{"formula": "TaNbMoMn", "sg": "P4mm, tetragonal", "case": "(110) face, 13.2 Å film", "xc": "HISS", "remark": "doubtful: it includes the strain energy of another functional's geometry", "γ_surf [J/m2]": 3.2}
{"formula": "Zr₄Pd₄Cu₄Ga₂AlIn", "sg": "I-42m, tetragonal", "xc": "PBEsol", "cell volume per atom [Å³/atom]": 16}
{"formula": "HfTiCrSi2", "sg": "Cmmm", "xc": "PBEsol", "mass density [g cm⁻³]": 7.529, "mean NN distance [Å]": 2.463, "a-axis length [Å]": 8.798, "b-axis lattice constant [Å]": 9.124, "c lattice constant [Å]": 3.676, "average distance between Hf and its 15 nearest neighbours [Å]": 2.954}
{"formula": "Y₅Sc₄Rh₄", "sg": "I4/m, tetragonal", "case": "(101) face, 11.8 Å film", "xc": "HSE06", "work function Φ [eV]": 3.1}
{"formula": "Sr₂ZnSb₂", "sg": "Cmc2₁, orthorhombic", "case": "(100) face, 4.6 Å film", "xc": "HSE06", "CBM depth below vacuum [eV]": 1.6}
{"formula": "VMn₂Se₃", "sg": "Pm, monoclinic", "case": "neutral Mn self-interstitial (Mnᵢ), 24-atom cell", "xc": "rVV10", "remark": "doubtful: the moment doesn't fit the electron count, so bands are partly filled on this k-mesh", "M_tot per cell [Bohr magnetons]": 1.834, "max. atomic spin moment m_s [Bohr magnetons]": 3.511}
{"formula": "ordered BiSe₀.₇₅S₁.₂₅", "sg": "Cm, monoclinic", "xc": "HSE06+D3", "computed energy band gap [eV]": 1.6}
{"formula": "BaAgInP₂", "sg": "C2/m, monoclinic", "xc": "PBEsol", "softest optical mode frequency at q = 0 (negative if unstable) [cm-1]": 33.37}
{"formula": "W4Pt5Cu", "sg": "P4/mmm", "case": "(110) surface, 7.7 Å film", "xc": "PBEsol", "work function Φ [eV]": 5.0}
{"formula": "Gd₂AgZn", "sg": "P4/mmm, tetragonal", "case": "(110) face, 7.6 Å film", "xc": "HSE06", "near-Fermi-level density of states (DOS, window half-width ≈ 0.2 eV) [states/eV per atom]": 0.699, "spin polarisation of the electronic states near the Fermi level [%]": 17.19, "max. atomic spin moment m_s [Bohr magnetons]": 7.465}
{"formula": "Mg₂PbS₃", "case": "(11-20)-oriented film, about 8 Å thick (on the ordered crystal's own axes), with Sn for the outermost Pb", "xc": "HSE03", "computed energy band gap [eV]": 2.1}
{"formula": "BaMnFeAs₂", "sg": "I-4m2, tetragonal", "case": "(100) face, 7.9 Å film", "xc": "WC", "remark": "doubtful: it includes the strain energy of another functional's geometry", "γ_surf [J/m2]": 1.0}